Computed values

MgPbSn2Te4 in P2/m, #10 was studied in r²SCAN+SOC, where its volume equals 31.6 Å³/atom.
ordered In0.75Ga0.25As in P-4m2, #115 was studied in r²SCAN, where its volume equals 27.0 Å³/atom.